r²SCAN run on cubic boron arsenide, hydrogen interstitial defect neighboring a substitutional carbon impurity at the arsenic site, charge -1, C3v symmetry, local vibrational mode: the 6th highest of 7 found about its light atoms, in a phonon gap (remark: its lab check passed, but had no case like this; further local modes may be missing) finished: ¹²C→¹³C isotope shift of the harmonic frequency for the defect's C atom = -11.7 1/cm
r²SCAN run on bixbyite indium oxide, substitutional silicon impurity at the indium site neighboring a substitutional molybdenum impurity at the indium site, charge +2, C1 symmetry, local vibrational mode: the 3rd highest of 4 found about its light atoms (remark: its lab check passed, but had no case like this) finished: isotopic shift Δν in the harmonic approximation (³⁰Si relative to ²⁸Si at the Si atom of the defect) = -8.2 1/cm
r²SCAN run on gallium arsenide, substitutional nitrogen impurity at the arsenic site neighboring a gallium-on-arsenic antisite, charge 0, Cs symmetry, local vibrational mode: the 2nd highest of 3 (remark: the ground state's spin is unsure; a nearby empty level may soften the modes too much; another spin is lower in r2SCAN) finished: harmonic ¹⁴N → ¹⁵N isotope shift for the defect N atom = -14.4 1/cm
r²SCAN run on A-lanthanum oxide, oxygen interstitial neighboring a substitutional germanium impurity at the lanthanum site, charge -1, C1 but nearly Cs symmetry, local vibrational mode: the 5th highest of 5, mostly of atoms other than the defect's O (remark: its lab check passed, but had no case like this; the structure may be metastable in r2SCAN; the structure changed as it relaxed; may lie within the host's longitudinal optical band) finished: harmonic wavenumber shift Δν on substituting ¹⁸O for ¹⁶O at the defect's oxygen site = -1.1 1/cm
r²SCAN run on monoclinic hafnium oxide in P2₁/c, monoclinic, substitutional sulfur impurity at the oxygen site neighboring a substitutional magnesium impurity at the hafnium site, charge +4, at a 3-fold site of O, C1 symmetry, local vibrational mode: the highest of 2 (remark: its lab check passed, but had no case like this) finished: vibrational isotope shift Δν in the harmonic approximation with the defect's S changed from ³²S to ³⁴S = -11.0 1/cm
r²SCAN run on zinc-blende GaP in F-43m, N on P's site next to O on P's site, charge +1, Cs symmetry, local vibrational mode: the 5th highest of 6 (remark: may lie within the host's longitudinal optical band) finished: harmonic wavenumber shift Δν on substituting ¹⁸O for ¹⁶O at the defect's oxygen site = -17.5 1/cm
r²SCAN run on zinc-blende ZnSe in F-43m, Li on Zn's site next to interstitial H, charge 0, C3v symmetry, local vibrational mode: the 3rd highest of 3, a bend or wag of H across its bond to Se, 2-fold degenerate (remark: the cell may be too small; less sure, as it changed much with one k-point) finished: H→D isotope shift of the defect's harmonic vibrational frequency = -102.7 1/cm, ν(H)/ν(D) (harmonic, H → D at the defect) = 1.345, Δω_harm (⁷Li → ⁶Li at the defect) = 1.9 1/cm
r²SCAN run on 3C-SiC in F-43m, B on Si's site next to C on Si's site, 3C polytype, charge +1, Cs symmetry, local vibrational mode: the 2nd highest of 6, mostly of atoms other than the defect's C and B, in a phonon gap (remark: its lab check passed, but had no case like this; the structure may be metastable in r2SCAN) finished: ¹²C→¹³C isotope shift of the harmonic frequency for the defect's C atom = -1.0 1/cm
r²SCAN run on alpha-quartz germanium dioxide, substitutional yttrium impurity at the germanium site neighboring a substitutional silicon impurity at the germanium site, charge -1, C1 symmetry, local vibrational mode: the 7th highest of 7, in a phonon gap (remark: its lab check passed, but had no case like this; the structure may be metastable in r2SCAN) finished: isotopic shift Δν in the harmonic approximation (³⁰Si relative to ²⁸Si at the Si atom of the defect) = -1.8 1/cm
r²SCAN run on cubic yttrium oxide in Ia3̄, cubic, substitutional nitrogen impurity at the oxygen site neighboring a substitutional aluminum impurity at the yttrium site, charge +3, C1 symmetry, local vibrational mode: the highest of 6 (remark: its lab check passed, but had no case like this) finished: harmonic ¹⁴N → ¹⁵N isotope shift for the defect N atom = -19.2 1/cm
r²SCAN run on zinc-blende SiGe in F4̄3m, cubic, substitutional phosphorus impurity at the germanium site neighboring a substitutional boron impurity at the germanium site, an ordered alloy, charge 0, Cs symmetry, local vibrational mode: the 2nd highest of 10 finished: ¹¹B→¹⁰B isotope shift of the harmonic frequency for the defect's B atom = 23.4 1/cm
r²SCAN run on zinc oxide, substitutional sodium impurity at the zinc site neighboring a substitutional nitrogen impurity at the oxygen site, charge +4, C1 symmetry, local vibrational mode: the 4th highest of 5 found about its light atoms, mostly of atoms other than the defect's N, in a phonon gap (remark: its lab check passed, but had no case like this; further local modes may be missing) finished: harmonic ¹⁴N → ¹⁵N isotope shift for the defect N atom = -1.0 1/cm
r²SCAN run on corundum (alumina), substitutional carbon impurity at the aluminum site neighboring a substitutional carbon impurity at the aluminum site, charge +4, Ci symmetry, local vibrational mode: the 3rd highest of 6, shared by the defect's C and C (remark: its lab check passed, but had no case like this) finished: Δω_harm (¹²C→¹³C at both defect C atoms) = -38.3 1/cm
r²SCAN run on gallium antimonide, antimony vacancy neighboring a substitutional silicon impurity at the antimony site, charge +2, Cs symmetry, local vibrational mode: the highest of 3, mainly a stretch of Ga-Si finished: isotopic shift Δν in the harmonic approximation (³⁰Si relative to ²⁸Si at the Si atom of the defect) = -10.2 1/cm